First-principles data

(112̄0) NaLi₅P₂ surface [P3m1], film 10.8 angstroms in thickness / DFT (PBEsol) / CBM depth below vacuum: 2.31 eV